Calculated properties

monoclinic Bi2SeSTe (No. 8) was studied in r²SCAN0+SOC (remark: doubtful: it includes the strain energy of another functional's geometry), where its energy of mixing from Bi2Se2Te and Bi2S2Te in the R-3m structure equals 0.704 meV/atom.